{"compound": "amorphous InGaZnO4", "system": "In atom (bonded to 5 O; to 6 O without the defect; 3.93 Å from the defect) at an O vacancy holding one H (charge -1; as H on metal; the missing O was bonded to 2 Ga and 1 Zn; nearest metals Zn at 1.6 Å, Ga at 1.8 Å, Ga at 1.9 Å, Zn at 3.2 Å and In at 3.3 Å)", "method": "HSE06 on r2SCAN geometries", "remark": "such values missed their lab check, which had only other elements; a learned potential made the glass; it may ionize in a larger cell; metals trap two of the electrons, and in HSE06 such forms are almost never as stable as charge +1", "¹¹⁵In quadrupolar coupling constant C_Q [MHz]": 237}